triclinic Au8 Ca3 Si3 (P-1), neutral vacancy on the Si sublattice (5-fold site), supercell of 28 atoms by GGA-PBEsol → mean outward shift of the defect site's first shell of neighbours 0.099 Å, largest shift of a host atom 0.348 Å
CsRbBr2F2 (I4mm), Ba substituting for Rb, 1 in 5 by mBEEF → net spin moment of the cell 0.999 μB, largest spin moment on one atom 0.402 μB
AlB2-type MgB2, Ga substituting for B, 1 out of 48 by r2SCAN+rVV10 → substitution energy 2.14 eV
hexagonal Al1 Co3 Hf2 (P63/mmc) by SevenNet-l3i5 (machine-learned potential) → elastic constant C44 15.20 GPa, Poisson's ratio (Hill average) 0.403, longitudinal speed of sound in a polycrystal 4.466 km/s, transverse speed of sound in a polycrystal 1.803 km/s, elastic Debye temperature 250.9 K
triclinic Al11 Ca1 Rh1 (P-1), neutral vacancy on the Al sublattice (next to 9 Al, 2 Ca and 1 Rh), supercell of 26 atoms by GGA-PBEsol → density of states within about 0.4 eV of the Fermi level 0.378 states/eV per atom
Cu2MoSe4 (I-42m), sheet, 1 layer by HSE06+BSE → binding energy of the lowest direct exciton 1.065 eV, energy of the lowest bright exciton 1.475 eV
MgRh2Si (Fm-3m) by GGA-PBEsol → volume 13.1 Å³/atom
AlSiCN (P3m1), (11-20) surface, 10.8 Å film by HSEsol → ionization energy 5.84 eV
tetragonal La1 Ni1 Rh1 Sb1 Sn1 (P4/nmm), neutral Rh antisite on the Sb site, supercell size: 30 atoms, reference: pure elements by AM05 (remark: doubtful: it includes the strain energy of another functional's geometry) → formation energy 2.79 eV
tetragonal Nb1 Si2 Zr2 (P4/mbm), neutral Nb antisite on the Zr site, supercell of 30 atoms by r2SCAN+D3(BJ)-ATM → density of states within about 0.4 eV of the Fermi level 0.425 states/eV per atom
Ti6AlAs2 (P-62m) by v2-sregTM → density of states within about 0.4 eV of the Fermi level 0.597 states/eV per atom
orthorhombic O2 V1 (Pbca) by HSE06 hybrid DFT (remark: doubtful: it includes the strain energy of another functional's geometry) → formation energy -2.59 eV/atom; vs lab value: V2O4 (alpha, P21/c): formation enthalpy = -1427.2 kJ/mol (298 K)